Zr8C3N4 (C2/m) | r2SCAN meta-GGA (remark: 100% if the elements aren't told apart) | fraction of the Wulff shape covered by the predominant {hkl} family: 34 %
Gd2PdAl3 (P6_3/mmc, no. 194), neutral point defect V_Pd, Pd-rich conditions | r2SCAN meta-GGA | E_f: 3.33 eV
double perovskite Sr2ScTaO6 (P2_1/c, no. 14) | HSE06 hybrid DFT | calculated minimum direct band gap: 5.18 eV | mass per unit volume: 6.33 g/cm^3 | energy above the convex hull of competing phases: -67 meV per atom
Zr3TaN4 (Pm-3m), (100) surface | r2SCAN meta-GGA | surface energy γ: 1.56 J/m^2
Hf5NiSn3 (P6_3/mcm, no. 193), compare: mixture | DFT-LDA | volume V calculated within the local density approximation (LDA): 19.27 Å^3/atom | LDA formation energy: -0.496 eV atom⁻¹
TaNb2Mo2 (Cmcm) | r2SCAN meta-GGA | shear elastic modulus: 60 GPa | Young modulus: 165 GPa
CaCo2Si3 (I4/mmm) | r2SCAN meta-GGA | net spin moment: 0.00 μB/atom
CsFeO2 (Fd-3m, no. 227) | r²SCAN+U | mass per unit volume: 4.71 g/cm^3 | energy above the convex hull of competing phases: 23 meV per atom